Computed values

| Compound | System | Method | Remark | Result |
|---|---|---|---|---|
| amorphous In-Ga-Zn-O (In:Ga:Zn = 3:2:1) | O atom (bonded to 2 In, 1 Ga and 1 Zn; 2.47 Å from the defect) at interstitial H (charge +1; as a hydroxyl; nearest metals Ga at 2.4 Å, Ga at 2.6 Å, Ga at 2.6 Å, In at 2.6 Å and In at 2.9 Å) | LAK on r2SCAN geometries | such values missed their lab check; a learned potential made the glass | quadrupole coupling C_Q of ¹⁷O 2.67 MHz |
| amorphous In-Ga-Zn-O (In:Ga:Zn = 1:2:1) | O atom (bonded to 2 Ga and 1 Zn; 2.70 Å from the defect) at an O vacancy holding one H (charge +1; as H on metal; the missing O was bonded to 1 In and 2 Zn; nearest metals Zn at 1.9 Å, In at 1.9 Å, Zn at 1.9 Å, Ga at 3.5 Å and Ga at 3.7 Å) | r2SCAN | such values missed their lab check; a learned potential made the glass; includes a lasting rearrangement of the glass | quadrupole coupling C_Q of ¹⁷O 5.63 MHz; field-gradient asymmetry η 0.45 |
| amorphous Ga-Zn oxide (Ga:Zn = 2:1) | O atom (bonded to 3 Ga; 2.85 Å from the defect) at an O vacancy holding one H (charge -1; as H on metal; the missing O was bonded to 2 Ga and 1 Zn; nearest metals Ga at 1.7 Å, Zn at 2.0 Å, Ga at 2.5 Å, Zn at 3.0 Å and Ga at 3.1 Å) | LAK on r2SCAN geometries | such values missed their lab check; a learned potential made the glass; metals trap two of the electrons | quadrupole coupling C_Q of ¹⁷O 4.78 MHz |
| a-Ga-Zn-O (cation ratio Ga:Zn = 1:1) | O atom (bonded to 1 Ga and 2 Zn; 3.60 Å from the defect) at an O vacancy (charge +2; the missing O was bonded to 2 Ga and 1 Zn; nearest metals Ga at 3.0 Å, Zn at 3.0 Å, Ga at 3.0 Å, Ga at 3.0 Å and Ga at 3.7 Å) | r2SCAN | such values missed their lab check; a learned potential made the glass; includes a lasting rearrangement of the glass | quadrupole coupling C_Q of ¹⁷O -5.27 MHz; field-gradient asymmetry η 0.59 |
| a-In-Ga-O (cation ratio In:Ga = 1:5) | O atom (neighbours Ga at 1.83 Å (which has 4 O), Ga at 1.92 Å (5 O), In at 2.14 Å (5 O); 2.6 Å from the defect) at an O vacancy holding one H (charge +1; as H on metal; the missing O was bonded to 1 In and 2 Ga; nearest metals Ga at 2.0 Å, In at 2.1 Å, Ga at 3.0 Å, Ga at 3.1 Å and Ga at 3.6 Å) | r2SCAN | such values missed their lab check; a learned potential made the glass | quadrupole coupling C_Q of ¹⁷O 6.61 MHz; field-gradient asymmetry η 0.41 |
| a-In-Ga-O (cation ratio In:Ga = 1:2) | O atom (bonded to 1 In and 2 Ga; 3.52 Å from the defect) at an O vacancy with one H 2.3 Å away (charge -1; as H on metal; the missing O was bonded to 1 In and 3 Ga; the metals nearest to the vacant site are Ga at 1.6 Å, Ga at 1.7 Å, Ga at 2.3 Å, In at 2.7 Å and Ga at 3.3 Å) | LAK on r2SCAN geometries | such values missed their lab check; a learned potential made the glass; metals trap two of the electrons, and in HSE06 such forms are almost never as stable as charge +1 | quadrupole coupling C_Q of ¹⁷O -4.24 MHz |
| amorphous Ga-Zn oxide (Ga:Zn = 1:5) | O atom (bonded to 4 Zn; 3.03 Å from the defect) at interstitial H (charge +1; as a hydroxyl; nearest metals Zn at 2.4 Å, Zn at 2.4 Å, Zn at 2.5 Å, Zn at 2.5 Å and Zn at 2.7 Å) | LAK on r2SCAN geometries | such values missed their lab check; a learned potential made the glass | quadrupole coupling C_Q of ¹⁷O 2.66 MHz |
| a-Ga-Zn-O (cation ratio Ga:Zn = 5:1) | O atom (neighbours Ga at 1.88 Å (which has 4 O), Ga at 1.94 Å (3 O), Ga at 1.94 Å (5 O), Zn at 2.47 Å (5 O); 2.66 Å from the defect) at interstitial H (charge -1; as H on metal; nearest metals Ga at 1.5 Å, Zn at 2.1 Å, Ga at 2.5 Å, Ga at 2.8 Å and Ga at 2.9 Å) | r2SCAN | such values missed their lab check; a learned potential made the glass; usually not the lowest form at this charge | quadrupole coupling C_Q of ¹⁷O 3.90 MHz; field-gradient asymmetry η 0.27 |
| a-In-Ga-O (cation ratio In:Ga = 2:1) | O atom (bonded to 2 In and 2 Ga; 2.80 Å from the defect) at an O vacancy holding one H (charge +1; as H on metal; the missing O was bonded to 2 In and 1 Ga; nearest metals Ga at 1.9 Å, In at 2.3 Å, In at 2.6 Å, In at 3.2 Å and In at 3.4 Å) | LAK on r2SCAN geometries | such values missed their lab check; a learned potential made the glass | quadrupole coupling C_Q of ¹⁷O -3.84 MHz |
| amorphous In-Ga-Zn oxide (In:Ga:Zn = 1:1:2) | O atom (bonded to 1 In, 1 Ga and 1 Zn at 1.82 to 2.02 Å), defect-free, quenched sample 7 | r2SCAN with semicore states | such values missed their lab check; a learned potential made the glass | quadrupole coupling C_Q of ¹⁷O 5.46 MHz |
| amorphous In-Ga-Zn-O (In:Ga:Zn = 1:4:1) | O atom (neighbours Ga at 1.90 Å (which has 4 O), Ga at 1.93 Å (5 O), Ga at 2.01 Å (5 O), Zn at 2.05 Å (4 O); 2.34 Å from the defect) at an O vacancy (charge 0; the missing O was bonded to 1 In, 1 Ga and 2 Zn; nearest metals Zn at 1.7 Å, In at 1.7 Å, Zn at 1.8 Å, Ga at 2.4 Å and Ga at 3.6 Å) | HSE06 on r2SCAN geometries | such values missed their lab check; a learned potential made the glass | quadrupole coupling C_Q of ¹⁷O 0.96 MHz; field-gradient asymmetry η 0.57 |
| a-In-Zn-O (cation ratio In:Zn = 1:2) | O atom (bonded to 4 In at 2.08 to 2.35 Å), undefected host, quenched structure no. 5 | r2SCAN with semicore states | such values missed their lab check; a learned potential made the glass | quadrupole coupling C_Q of ¹⁷O -2.27 MHz |